Si2GeP4 (P2_1/m), uniaxial strain ε = +3% along [001] | r²SCAN | energy relative to the unstrained cell 4.385 meV/atom | uniaxial stress, positive in tension 2.147 GPa
Al5As4Sb (I-4m2), (001) in-plane biaxial strain of +0.5% | PBEsol | energy relative to the unstrained cell 0.351 meV/atom | mean in-plane stress, positive in tension 0.492 GPa
Ge2Sb2Se2Te3 (Cm), +0.5% uniaxial strain along [100] | PBEsol | energy relative to the unstrained cell 0.106 meV/atom | uniaxial stress, positive in tension 0.262 GPa
α-TeO2 (P41212), -1.5% biaxial strain in the (100) plane | PET-OMAD-S (machine-learned potential) | energy relative to the unstrained cell 1.727 meV/atom | mean in-plane stress, positive in tension -1.381 GPa
ZnCdGaAl3O8 (R3m), (0001) in-plane biaxial strain of +1.5% | MACE-MPA-0 (machine-learned potential) | energy relative to the unstrained cell 4.961 meV/atom | mean in-plane stress, positive in tension 4.886 GPa
Ga5AlAs6 (Cm), uniaxial strain ε = +0.8% along [001] | SevenNet-0 (machine-learned potential) | energy relative to the unstrained cell 0.354 meV/atom | uniaxial stress, positive in tension 0.598 GPa
In7GaTe4Se4 (Pm), uniaxially strained by +2% along [100], zero transverse strain | MACE-MPA-0+D3(BJ) (machine-learned potential) | energy relative to the unstrained cell 2.126 meV/atom | uniaxial stress, positive in tension 1.049 GPa
KNaTa2O6 (P4/mmm), +2.4% biaxial strain in (110), no Poisson relaxation | PBE | energy relative to the unstrained cell 19.05 meV/atom | mean in-plane stress, positive in tension 9.710 GPa
Cd2STe (P-4m2), +1.5% biaxial strain in (110), no Poisson relaxation | LDA | energy relative to the unstrained cell 4.836 meV/atom | mean in-plane stress, positive in tension 1.804 GPa
Ge3Si5 (Pmm2), +3% biaxial strain in (001), no Poisson relaxation | GFN1-xTB (tight binding) | energy relative to the unstrained cell 20.59 meV/atom | mean in-plane stress, positive in tension 4.375 GPa
Sb2S3 (C2/m), (001) in-plane biaxial strain of -1.5% | vdW-DF-C09 | energy relative to the unstrained cell 2.681 meV/atom | mean in-plane stress, positive in tension -1.282 GPa
TiTaN2 (P3m1), (0001) in-plane biaxial strain of +2.4% | PET-MAD-S 1.6 (machine-learned potential) | energy relative to the unstrained cell 12.61 meV/atom | mean in-plane stress, positive in tension 6.431 GPa
Mg3Pb5S7Se (R3m), (0001) in-plane biaxial strain of +1.6% | PET-MAD-S 1.6 (machine-learned potential) | energy relative to the unstrained cell 3.444 meV/atom | mean in-plane stress, positive in tension 1.447 GPa
Ba2ZrTiO6 (Fm-3m), (110) in-plane biaxial strain of +1.6% | PBEsol | energy relative to the unstrained cell 6.719 meV/atom | mean in-plane stress, positive in tension 5.130 GPa
ZrTi3O8 (P-4m2), (110) in-plane biaxial strain of -2.4% | r²SCAN | energy relative to the unstrained cell 10.24 meV/atom | mean in-plane stress, positive in tension -5.397 GPa
polydymite (Ni3S4), (001) in-plane biaxial strain of -1.6% | SevenNet-l3i5 (machine-learned potential) | energy relative to the unstrained cell 3.871 meV/atom | mean in-plane stress, positive in tension -2.651 GPa
Cd2ZnTe3 (P3m1), (0001) in-plane biaxial strain of -3.6% | PBEsol | energy relative to the unstrained cell 21.53 meV/atom | mean in-plane stress, positive in tension -2.977 GPa
orthorhombic tridymite (SiO2) (C2221), +0.5% uniaxial strain along [100] | MACE-MPA-0 (machine-learned potential) | energy relative to the unstrained cell 0.080 meV/atom | uniaxial stress, positive in tension 0.320 GPa
NbAs (I4_1md), (001) in-plane biaxial strain of -2.4% | PBEsol (remark: doubtful) | energy relative to the unstrained cell 18.33 meV/atom
Li2TaNbO6 (C2), (001) in-plane biaxial strain of +0.75% | SevenNet-0 (machine-learned potential) | energy relative to the unstrained cell 0.902 meV/atom | mean in-plane stress, positive in tension 1.530 GPa
Rb2NiTe2 (Immm), under +3% shear between [100] and [010] | LDA | energy relative to the unstrained cell 1.774 meV/atom | shear stress 0.602 GPa
ScInAl2As4 (P3m1), (0001) in-plane biaxial strain of +0.75% | PET-OMAD-S (machine-learned potential) | energy relative to the unstrained cell 0.890 meV/atom | mean in-plane stress, positive in tension 0.744 GPa
MnTiO3 (R3c), -2.25% biaxial strain in the (0001) plane | rigid-ion Morse (force field) | energy relative to the unstrained cell 12.94 meV/atom | mean in-plane stress, positive in tension -8.746 GPa
HfTi2Si2 (I4/mmm), (110) in-plane biaxial strain of +1.2% | PET-OMat-S (machine-learned potential) | energy relative to the unstrained cell 4.128 meV/atom | mean in-plane stress, positive in tension 3.161 GPa